Calculations on triclinic C12H18Cl4N2OZn (P-1) with r2SCAN+rVV10 yield a dNN(H–O) of 0.98 angstrom, a dNN(N–H) of 1.03 angstrom, a dNN(H–C) of 1.08 angstrom, a minimum C–C interatomic distance of 1.38 angstrom, a dNN(H–Cl) of 2.16 angstrom and a dNN(Zn–Cl) of 2.24 angstrom.
Calculations on YNi2Ga2 (P4/nmm) with DFT (r2SCAN) yield a Fermi-level DOS projected onto Y 4d orbitals (per eV per Y atom) of 0.78, a Fermi-level DOS projected onto Ni 3d orbitals (per eV per Ni atom) of 0.56, a Fermi-level DOS projected onto Ga 4s orbitals (per eV per Ga atom) of 0.045 and a Fermi-level DOS projected onto Ga 4p orbitals (per eV per Ga atom) of 0.48.
Calculations on monoclinic ZrYLa2As4 (P2/m) with r2SCAN+rVV10 yield a bulk modulus B0 of 88 GPa.
Calculations on rhombohedral VMn3Li4S8 (R-3m) with hybrid DFT (HSE06) yield a calculated E_gap of 0.0 eV.
With DFT (r2SCAN), we obtain for hexagonal InZnTi4N2 (P-6m2) an intensity reflection coefficient at 450 nm of 50 %, an intensity reflection coefficient at 550 nm of 53 %, an intensity reflection coefficient at 633 nm of 49 % and an intensity reflection coefficient at 650 nm of 49 %.
With DFT (r2SCAN), we obtain for hexagonal GaIn3Zr5 (P63/mcm) a Fermi-level DOS projected onto Zr 4d orbitals (per eV per Zr atom) of 0.94, a Fermi-level DOS projected onto In 5s orbitals (per eV per In atom) of 0.021, a Fermi-level DOS projected onto In 5p orbitals (per eV per In atom) of 0.36, a Fermi-level DOS projected onto Ga 4s orbitals (per eV per Ga atom) of 0.006 and a Fermi-level DOS projected onto Ga 4p orbitals (per eV per Ga atom) of 0.15.
Calculations on La2RuPt3Ge4 (P-4m2) with DFT (r2SCAN) yield a dNN(Pt–Ge) of 2.52 angstrom, a dNN(Ru–Ge) of 2.52 angstrom and a dNN(La–Pt) of 3.28 angstrom.
Calculations on orthorhombic SnAuBa (Imm2) with DFT (r2SCAN) yield a resistivity × MFP, worst axis of 69.8 ×10⁻¹⁶ Ω m².